Simulation summary

bimolecular gas-phase abstraction step CH₃ + Al(C₂H₅)₃ → CH₄ + Al(C₂H₄)(C₂H₅)₂ by transition-state theory with Eckart tunneling on r2SCAN-D4//ωB97X-D3(BJ) → log10 rate constant (cm3 molecule-1 s-1, 100 °C, high-P limit) -16.5, log10 rate constant (cm3 molecule-1 s-1, 200 °C, high-P limit) -15.9, log10 rate constant (cm3 molecule-1 s-1, 300 °C, high-P limit) -15.4, log10 rate constant (cm3 molecule-1 s-1, 400 °C, high-P limit) -15.0
gas-phase reaction NH3 + Si(OH)(OSiH3)3 → H2O + Si(NH2)(OSiH3)3, second reactant: a molecular model of a lone silanol; surface modeled: silica by transition-state theory with Eckart tunneling on CCSD(T)//ωB97X-D3(BJ) (remark: not checked against measurements) → log10 rate constant (cm3 molecule-1 s-1, 100 °C, high-P limit) -35.5, log10 rate constant (cm3 molecule-1 s-1, 200 °C, high-P limit) -31.2, log10 rate constant (cm3 molecule-1 s-1, 300 °C, high-P limit) -28.3, log10 rate constant (cm3 molecule-1 s-1, 400 °C, high-P limit) -26.3
bimolecular gas-phase abstraction step CH₃ + InF₃ → CH₃F + InF₂ by transition-state theory with Eckart tunneling on PBE0-D3(BJ)//ωB97X-D3(BJ) → log10 rate constant (cm3 molecule-1 s-1, 100 °C, high-P limit) -17.9, log10 rate constant (cm3 molecule-1 s-1, 200 °C, high-P limit) -16.6, log10 rate constant (cm3 molecule-1 s-1, 300 °C, high-P limit) -15.8, log10 rate constant (cm3 molecule-1 s-1, 400 °C, high-P limit) -15.1
homogeneous gas reaction in which SiF₄ and AlH₃ swap ligands to yield SiHF₃ and AlH₂F by transition-state theory with Eckart tunneling on r2SCAN-D4//ωB97X-D3(BJ) (remark: not checked against measurements; overstated, as the saddle lies below the reactants) → log10 rate constant (cm3 molecule-1 s-1, 100 °C, high-P limit) -11.2, log10 rate constant (cm3 molecule-1 s-1, 200 °C, high-P limit) -11.5, log10 rate constant (cm3 molecule-1 s-1, 300 °C, high-P limit) -11.7, log10 rate constant (cm3 molecule-1 s-1, 400 °C, high-P limit) -11.8
the gas-phase insertion SiH(CH3)3 + SiHCl → CH3Si(CH3)2SiH2Cl by transition-state theory with Eckart tunneling on PW6B95-D3(BJ)//ωB97X-D3(BJ) (remark: the same calculation in ωB97M-V missed its lab check on rates; overstated, as the saddle lies below the reactants; may be far slower at low pressure) → log10 rate constant (cm3 molecule-1 s-1, 100 °C, high-P limit) -11.4, log10 rate constant (cm3 molecule-1 s-1, 200 °C, high-P limit) -12.0, log10 rate constant (cm3 molecule-1 s-1, 300 °C, high-P limit) -12.4, log10 rate constant (cm3 molecule-1 s-1, 400 °C, high-P limit) -12.6
gas-phase formation of W(SiHCl₂)Cl₄ and HCl from WCl₅ and SiH₂Cl₂ by silylation by transition-state theory with Eckart tunneling on PBE0-D3(BJ)//ωB97X-D3(BJ) (remark: not checked against measurements; strong spin-orbit coupling is left out) → log10 rate constant (cm3 molecule-1 s-1, 100 °C, high-P limit) -29.6, log10 rate constant (cm3 molecule-1 s-1, 200 °C, high-P limit) -26.4, log10 rate constant (cm3 molecule-1 s-1, 300 °C, high-P limit) -24.3, log10 rate constant (cm3 molecule-1 s-1, 400 °C, high-P limit) -22.8
vapor-phase NH₃ addition to MoO₂I₂ producing MoO(NH₂)(OH)I₂ by transition-state theory with Eckart tunneling on r2SCAN-D4//ωB97X-D3(BJ) (remark: not checked against measurements; may be far slower at low pressure) → log10 rate constant (cm3 molecule-1 s-1, 100 °C, high-P limit) -25.6, log10 rate constant (cm3 molecule-1 s-1, 200 °C, high-P limit) -23.1, log10 rate constant (cm3 molecule-1 s-1, 300 °C, high-P limit) -21.4, log10 rate constant (cm3 molecule-1 s-1, 400 °C, high-P limit) -20.2
the gas-phase ligand exchange GeH4 + AlCl3 → GeH3Cl + AlHCl2 by transition-state theory with Eckart tunneling on r2SCAN-D4//ωB97X-D3(BJ) (remark: not checked against measurements) → log10 rate constant (cm3 molecule-1 s-1, 100 °C, high-P limit) -23.3, log10 rate constant (cm3 molecule-1 s-1, 200 °C, high-P limit) -21.0, log10 rate constant (cm3 molecule-1 s-1, 300 °C, high-P limit) -19.5, log10 rate constant (cm3 molecule-1 s-1, 400 °C, high-P limit) -18.4
gas-phase abstraction Ru(chd)(CO)3 + OH → Ru(cyclo[CH2CHCHCHCHCH])(CO)3 + H2O, chd: 1,3-cyclohexadiene by transition-state theory with Eckart tunneling on PBE0-D3(BJ)//ωB97X-D3(BJ) (remark: not checked against measurements; overstated, as the saddle lies below the reactants) → log10 rate constant (cm3 molecule-1 s-1, 100 °C, high-P limit) -10.3, log10 rate constant (cm3 molecule-1 s-1, 200 °C, high-P limit) -10.7, log10 rate constant (cm3 molecule-1 s-1, 300 °C, high-P limit) -11.0, log10 rate constant (cm3 molecule-1 s-1, 400 °C, high-P limit) -11.2
homogeneous gas reaction in which TiF₄ and SiH₂I₂ swap ligands to yield TiF₃I and SiH₂FI by transition-state theory with Eckart tunneling on PBE0-D3(BJ)//ωB97X-D3(BJ) (remark: not checked against measurements) → log10 rate constant (cm3 molecule-1 s-1, 100 °C, high-P limit) -24.0, log10 rate constant (cm3 molecule-1 s-1, 200 °C, high-P limit) -22.0, log10 rate constant (cm3 molecule-1 s-1, 300 °C, high-P limit) -20.6, log10 rate constant (cm3 molecule-1 s-1, 400 °C, high-P limit) -19.7
bimolecular gas-phase abstraction step SiCl₃ + RhCl(CO)₂ → SiCl₄ + Rh(CO)₂ by transition-state theory with Eckart tunneling on r2SCAN-D4//ωB97X-D3(BJ) (remark: not checked against measurements; in ωB97M-V at 300 °C it's limited by collisions, so only an upper bound; part of the path wasn't followed, so the barrier may be higher; overstated, as the saddle lies below the reactants) → log10 rate constant (cm3 molecule-1 s-1, 100 °C, high-P limit) -9.6, log10 rate constant (cm3 molecule-1 s-1, 200 °C, high-P limit) -9.6, log10 rate constant (cm3 molecule-1 s-1, 300 °C, high-P limit) -9.5, log10 rate constant (cm3 molecule-1 s-1, 400 °C, high-P limit) -9.5
homogeneous gas reaction in which MoF₆ and BH₃ swap ligands to yield MoHF₅ and BH₂F by transition-state theory with Eckart tunneling on PW6B95-D3(BJ)//ωB97X-D3(BJ) (remark: not checked against measurements) → log10 rate constant (cm3 molecule-1 s-1, 100 °C, high-P limit) -15.4, log10 rate constant (cm3 molecule-1 s-1, 200 °C, high-P limit) -14.7, log10 rate constant (cm3 molecule-1 s-1, 300 °C, high-P limit) -14.3, log10 rate constant (cm3 molecule-1 s-1, 400 °C, high-P limit) -13.9
gas-phase oxidative addition Mo(CH2CHCH2)Cp(CO) + H2O → MoH(CH2CHCH2)Cp(OH)(CO) by transition-state theory with Eckart tunneling on PW6B95-D3(BJ)//ωB97X-D3(BJ) (remark: the same calculation in ωB97M-V missed its lab check on rates; part of the path wasn't followed, so the barrier may be higher; may be far slower at low pressure) → log10 rate constant (cm3 molecule-1 s-1, 100 °C, high-P limit) -18.5, log10 rate constant (cm3 molecule-1 s-1, 200 °C, high-P limit) -17.6, log10 rate constant (cm3 molecule-1 s-1, 300 °C, high-P limit) -17.0, log10 rate constant (cm3 molecule-1 s-1, 400 °C, high-P limit) -16.5
gas-phase reaction HfCl4 + Si(OH)(CH3)(OSiH3)2 → Hf(OSi(CH3)(OSiH3)2)Cl3 + HCl, second reactant: a molecular model of a silanol beside a methyl; surface modeled: a low-k organosilicate by transition-state theory with Eckart tunneling on r2SCAN-D4//ωB97X-D3(BJ) (remark: not checked against measurements; another of the model's groups binds in the highest saddle, which may lie too low; overstated, as the saddle lies below the reactants) → log10 rate constant (cm3 molecule-1 s-1, 100 °C, high-P limit) -13.2, log10 rate constant (cm3 molecule-1 s-1, 200 °C, high-P limit) -13.9, log10 rate constant (cm3 molecule-1 s-1, 300 °C, high-P limit) -14.3, log10 rate constant (cm3 molecule-1 s-1, 400 °C, high-P limit) -14.6
gas-phase formation of Cu(SiCl₃) and SiCl₄ from CuCl and Si₂Cl₆ by silylation by transition-state theory with Eckart tunneling on PBE0-D3(BJ)//ωB97X-D3(BJ) (remark: not checked against measurements; overstated, as the saddle lies below the reactants) → log10 rate constant (cm3 molecule-1 s-1, 100 °C, high-P limit) -12.7, log10 rate constant (cm3 molecule-1 s-1, 200 °C, high-P limit) -13.0, log10 rate constant (cm3 molecule-1 s-1, 300 °C, high-P limit) -13.1, log10 rate constant (cm3 molecule-1 s-1, 400 °C, high-P limit) -13.2
gas-phase reaction CH3CH2SH + cyclo[OSiH2OSiH2OSiH2] → CH3CH2SSiH2OSiH2OSiH2OH, second reactant: a molecular model of a siloxane ring of three Si; surface modeled: silica by transition-state theory with Eckart tunneling on PBE0-D3(BJ)//ωB97X-D3(BJ) (remark: not checked against measurements) → log10 rate constant (cm3 molecule-1 s-1, 100 °C, high-P limit) -31.2, log10 rate constant (cm3 molecule-1 s-1, 200 °C, high-P limit) -27.8, log10 rate constant (cm3 molecule-1 s-1, 300 °C, high-P limit) -25.5, log10 rate constant (cm3 molecule-1 s-1, 400 °C, high-P limit) -23.9